DFT results

crystal	space group	method	bulk modulus B0 [GPa]
tetragonal Ba₂CeNbO₆	P4/mmm	SevenNet-l3i5 (machine-learned potential)	123
monoclinic Al₄MgO₈Zn	Cm	rigid-ion Morse (force field)	215